Calculated properties

rSCAN gives monoclinic Sr2GeO4 in P21/c a theoretical widest gap near the Fermi level of 4.391 eV and a theoretical gap between filled and empty levels of 4.391 eV. PET-OMAD-S (machine-learned potential) predicts that orthorhombic NbW6Mo5 in Immm (remark: without LO-TO splitting) has a highest zone-center phonon of 254 cm⁻¹. r²SCAN+rVV10 predicts that Mo_Si in orthorhombic ZnSiN2 in Pna21 (1 in 8) has a net spin moment of the cell of 2 μB and a largest spin moment on one atom of 0.928 μB. PET-OMat-S (machine-learned potential) gives V_Sb⁰ in rhombohedral SrCa8Sb6 in R-3 (30-atom cell, from the pure elements) a formation energy of 3.23 eV. vdW-DF2 gives the monoclinic Na2Li2HfO4(001) surface in C2/m (18.4 Å film) (remark: doubtful: it includes the strain energy of another functional's geometry) a surface energy of 0.55 J/m². rVV10 predicts that a freestanding sheet of monoclinic ZrSn2S2Se4 in Cm (1 layer) (remark: doubtful) has an electron affinity of 5.83 eV. HSE06 gives Hg_Cd in tetragonal Cu2CdO4 in I41/a (1 in 4) a substitution energy of 2.08 eV. r2SCAN gives Hf_In in fluorite-type AuIn2 (12.5% Hf) a density of states within about 0.4 eV of the Fermi level of 0.393 states/eV per atom. WC gives La_Ba in rhombohedral Ba3NiO4 in R-3c (1 in 12) (remark: doubtful: it includes the strain energy of another functional's geometry) a substitution energy of -1.31 eV. r2SCAN predicts that monoclinic Cd4Te2SSe in Cm has a hole mass (harmonic mean over directions) of 0.287 m_e and an energy of mixing from Cd4S3Se and Cd4Te3Se in the Cm structure of 19.76 meV/atom. r2SCAN predicts that the monoclinic VMo2(001) surface in P21/m (14.9 Å film) has a density of states within about 0.2 eV of the Fermi level of 0.654 states/eV per atom. HSE06 gives V_N⁰ (site 2 of 4) in monoclinic Ti4Nb3N7 in C2/m (42-atom cell, from the pure elements) (remark: doubtful: it includes the strain energy of another functional's geometry) a formation energy of 2.18 eV. HSE06 predicts that Sb_W (site 2 of 3) in orthorhombic TaW3N4 in Pmm2 (1 in 12) has a substitution energy of 3.19 eV. BLYP+D3 gives Cl substituting for N in w-BN in P63mc (4.17% Cl) (remark: doubtful: the moment doesn't fit the electron count, so bands are partly filled on this k-mesh) a net spin moment of the cell of 1.506 μB and a largest spin moment on one atom of 0.327 μB. PBEsol predicts that trigonal LiBaBiCl6 in P312 has a formation energy of -1.73 eV per atom. r²SCAN+D3(BJ) gives a freestanding sheet of monoclinic In6TeS3Se2 in Cm (2 layers) (remark: doubtful) an ionization energy of 6.12 eV.